DFT (r2SCAN) predicts that LiVF6 [C2/m] has a static dielectric constant of 7. hybrid DFT (HSE06) gives Sc<sub>3</sub>Se<sub>2</sub>S<sub>2</sub> [C2/m] a volume of 21 Å³ per atom. hybrid DFT (HSE06) predicts that LaYAg2Te4 [P21] has a formation energy of -1.2 eV per atom. DFT-PBEsol gives TiPtSi [F-43m] a bulk modulus of 180 GPa.